DFT results

1. CuKTe, film with its surfaces parallel to the (11-20) planes, ca. 11 Å thick, in the ordered crystal's own setting: DFT-PBEsol electron affinity 2.7 eV
2. ordered TaW0.75Mo0.25 [No. 47], neutral vacancy on the Ta sublattice (V_{Ta}) (next to 8 W), 32-atom host supercell, chemical potentials taken from the elemental phases: rev-vdW-DF2 (remark: doubtful: it includes the strain energy of another functional's geometry) formation energy 5.0 eV
3. LaY3Sb3Bi [No. 71]: MACE-MPA-0 (machine-learned potential) formation energy -1.1 eV/atom
4. CoI3 [No. 12], Te on the I site (Te_{I}) (site 1 of 2), 1 out of 24: r²SCAN+rVV10 net spin moment of the cell 1 μB, largest spin moment on one atom 0.345 μB